Calculated properties

| formula | space group | system | method | remark | result |
|---|---|---|---|---|---|
| NiSi2 | Fm-3m | dissolved Cu, rich limits set by the pure elements or spontaneous vacancies, ignoring other compounds | DFT-r2SCAN | not checked against measurements | equilibrium interstitial diffusion activation energy Q in the Ni-rich limit, measured from its lowest-energy site 4.64 eV; equilibrium interstitial diffusion activation energy Q in the Si-rich limit, measured from its lowest-energy site 4.47 eV |
| ruthenium monosilicide (RuSi) | Pm-3m | Cr impurity, chemical-potential range limited by precipitation of the pure elements or by vacancies forming spontaneously, without other compounds as competing phases | PBEsol on r2SCAN geometries | not checked against measurements; this route is in doubt | equilibrium interstitial diffusion activation energy Q in the Ru-rich limit, measured from its lowest-energy site 6.54 eV; equilibrium interstitial diffusion activation energy Q in the Si-rich limit, measured from its lowest-energy site 7.47 eV |
| titanium monosilicide (TiSi) | Pnma | Cu impurity, chemical-potential range limited by precipitation of the pure elements or by vacancies forming spontaneously, without other compounds as competing phases | PBEsol on r2SCAN geometries | not checked against measurements | equilibrium interstitial diffusion activation energy Q in the Ti-rich limit, measured from its lowest-energy site 4.98 eV; equilibrium interstitial diffusion activation energy Q in the Si-rich limit, measured from its lowest-energy site 3.44 eV |
| titanium carbide (TiC) | Fm-3m | Sn impurity, chemical-potential range limited by precipitation of the pure elements or by vacancies forming spontaneously, without other compounds as competing phases | RPBE on r2SCAN geometries | not checked against measurements | equilibrium interstitial diffusion activation energy Q in the Ti-rich limit, measured from its lowest-energy site 8.58 eV; equilibrium interstitial diffusion activation energy Q in the C-rich limit, measured from its lowest-energy site 9.09 eV |
| Nb4N3 | I4/mmm | Ga impurity, chemical-potential range limited by precipitation of the pure elements or by vacancies forming spontaneously, without other compounds as competing phases | DFT-r2SCAN | not checked against measurements | equilibrium interstitial diffusion activation energy Q in the Nb-rich limit, measured from its lowest-energy site 4.75 eV; equilibrium interstitial diffusion activation energy Q in the N-rich limit, measured from its lowest-energy site 6.38 eV |
| dinickel silicide (Ni2Si) | Pnma | Ag impurity, chemical-potential range limited by precipitation of the pure elements or by vacancies forming spontaneously, without other compounds as competing phases | optB86b-vdW on r2SCAN geometries | not checked against measurements; the whole cell distorts, so it may depend on the cell's size; this route is in doubt | equilibrium interstitial diffusion activation energy Q in the Ni-rich limit, measured from its lowest-energy site 5.05 eV; equilibrium interstitial diffusion activation energy Q in the Si-rich limit, measured from its lowest-energy site 4.65 eV |
| tungsten mononitride (WN) | Pm-3m | K impurity, chemical-potential range limited by precipitation of the pure elements or by vacancies forming spontaneously, without other compounds as competing phases | PBEsol on r2SCAN geometries | not checked against measurements | equilibrium interstitial diffusion activation energy Q in the W-rich limit, measured from its lowest-energy site 3.99 eV; equilibrium interstitial diffusion activation energy Q in the N-rich limit, measured from its lowest-energy site 3.99 eV |
| niobium disilicide (NbSi2) | P6222 | Cd impurity, chemical-potential range limited by precipitation of the pure elements or by vacancies forming spontaneously, without other compounds as competing phases | optB86b-vdW on r2SCAN geometries | not checked against measurements | equilibrium interstitial diffusion activation energy Q in the Nb-rich limit, measured from its lowest-energy site 5.02 eV; equilibrium interstitial diffusion activation energy Q in the Si-rich limit, measured from its lowest-energy site 4.22 eV |
| dititanium nitride (Ti2N) | P42/mnm | Re impurity, chemical-potential range limited by precipitation of the pure elements or by vacancies forming spontaneously, without other compounds as competing phases | DFT-r2SCAN | not checked against measurements; a lower, disordered structure isn't counted; this route is in doubt | equilibrium interstitial diffusion activation energy Q in the Ti-rich limit, measured from its lowest-energy site 4.44 eV; equilibrium interstitial diffusion activation energy Q in the N-rich limit, measured from its lowest-energy site 6.64 eV |
| tungsten carbide (WC) | P-6m2 | Re impurity, chemical-potential range limited by precipitation of the pure elements or by vacancies forming spontaneously, without other compounds as competing phases | DFT-r2SCAN | not checked against measurements | equilibrium interstitial diffusion activation energy Q in the W-rich limit, measured from its lowest-energy site 13.43 eV; equilibrium interstitial diffusion activation energy Q in the C-rich limit, measured from its lowest-energy site 13.89 eV |
| MoN | Pnma | dissolved Os, rich limits set by the pure elements or spontaneous vacancies, ignoring other compounds | PBEsol on r2SCAN geometries | not checked against measurements; the perfect host can distort, which makes this less sure; this route is in doubt | equilibrium interstitial diffusion activation energy Q in the Mo-rich limit, measured from its lowest-energy site 8.59 eV; equilibrium interstitial diffusion activation energy Q in the N-rich limit, measured from its lowest-energy site 9.66 eV |
| rhodium silicide (RhSi) | Pnma | V impurity, chemical-potential range limited by precipitation of the pure elements or by vacancies forming spontaneously, without other compounds as competing phases | RPBE on r2SCAN geometries | not checked against measurements | equilibrium interstitial diffusion activation energy Q in the Rh-rich limit, measured from its lowest-energy site 3.17 eV; equilibrium interstitial diffusion activation energy Q in the Si-rich limit, measured from its lowest-energy site 3.79 eV |